Zn2GeSi2O8 (C2/m) was studied in WC (remark: doubtful: it includes the strain energy of another functional's geometry), where its formation energy from the elements equals -2.04 eV/atom. Within HSE06, NiPtSb<sub>4</sub> (P2/m, #10) (remark: doubtful: it includes the strain energy of another functional's geometry) is found to have a formation energy from the elements of -0.42 eV/atom. InAl2As3 (Cmc21) was studied in r²SCAN+SOC (remark: doubtful: it includes the strain energy of another functional's geometry), where its formation energy from the elements equals -0.55 eV/atom. Bi<sub>4</sub>EuMg<sub>2</sub>Sr (Cmcm, #63) was studied in r²SCAN, where its formation energy from the elements equals -0.72 eV/atom. Within PBEsol, Mg<sub>5</sub>SSe<sub>5</sub>Sr (Cm, #8) is found to have a formation energy from the elements of -1.39 eV/atom. NbO<sub>5</sub>V (P4/nmm, #129) was studied in r²SCAN, where its formation energy from the elements equals -2.75 eV/atom. O<sub>16</sub>TiV<sub>7</sub> (P1, #1) was studied in PBEsol, where its formation energy from the elements equals -2.50 eV/atom. Within PBEsol+D3(BJ), AuBi<sub>2</sub>Sn (Pmmn, #59) (remark: doubtful: it includes the strain energy of another functional's geometry) is found to have a formation energy from the elements of 0.01 eV/atom.